Calculated properties

Task: estimate the PBEsol result for Ge3C in P-4m2.
Answer: volume 16.8 Å³ per atom

Q: What does PBE give for CdMgNF in P3m1?
A: The volume is 16.2 Å³ per atom.